DFT results

With harmonic transition-state theory on r²SCAN+rVV10//rev-vdW-DF2, we obtain for the reaction Mo(CH3NCH2)(N(CH3)2)* → Mo(N(CH3)2)* + CH3NCH2* on Mo(110) (remark: the same calculation in rev-vdW-DF2 missed its lab check on barriers) a log10 of the forward rate constant in s⁻¹ (200 °C) of 2.1, a log10 of the forward rate constant in s⁻¹ (300 °C) of 4.0, a log10 of the forward rate constant in s⁻¹ (400 °C) of 5.4 and a log10 of the backward rate constant in s⁻¹ (300 °C, per site at unit coverages) of 8.4.

Calculations on cyclo[C(CH₂CH₃)CH₂CH₂CH₂CH₂]_ads → cyclo[C(CH₂CH₃)CH₂CH₂CH₂CH]_ads + H_ads at the ruthenium (0001) surface with harmonic transition-state theory on optB88-vdW//rev-vdW-DF2 (remark: the same calculation in rev-vdW-DF2 missed its lab check on barriers; the saddle is mainly another motion than the bond's breaking) yield a log10 of the forward rate constant in s⁻¹ (200 °C) of 10.7, a log10 of the forward rate constant in s⁻¹ (300 °C) of 11.1, a log10 of the forward rate constant in s⁻¹ (400 °C) of 11.4 and a log10 of the backward rate constant in s⁻¹ (300 °C, per site at unit coverages) of 4.4.

With harmonic transition-state theory on RPBE//rev-vdW-DF2, we obtain for CH₂C(CH)OH(ads) → CH₂C(CH)O(ads) + H(ads) on the Rh(111) surface a log10 of the forward rate constant in s⁻¹ (200 °C) of 3.9, a log10 of the forward rate constant in s⁻¹ (300 °C) of 5.4, a log10 of the forward rate constant in s⁻¹ (400 °C) of 6.5 and a log10 of the backward rate constant in s⁻¹ (300 °C, per site at unit coverages) of 7.1.

Calculations on the reaction Ir(C2H4)2(acac)* + O* → Ir(CH3C(O)CC(CH3)O)(C2H4)2* + OH* on Ir(111) (acac: acetylacetonate) with harmonic transition-state theory on rev-vdW-DF2 (remark: this method missed its lab check on barriers; the barrier may be too low, as DFT didn't follow the whole path) yield a log10 of the forward rate constant in s⁻¹ (200 °C, per site at unit coverages) of -0.4, a log10 of the forward rate constant in s⁻¹ (300 °C, per site at unit coverages) of 2.0, a log10 of the forward rate constant in s⁻¹ (400 °C, per site at unit coverages) of 3.8 and a log10 of the backward rate constant in s⁻¹ (300 °C, per site at unit coverages) of -0.6.